Simulation summary

cubic Cl6 K1 Rb1 W1 (F4̄3m, cubic) by MS2 (remark: doubtful: it includes the strain energy of another functional's geometry) => excess enthalpy over a mechanical mixture of Fm3̄m Rb₂WCl₆ and Fm3̄m K₂WCl₆ 1.095 meV atom⁻¹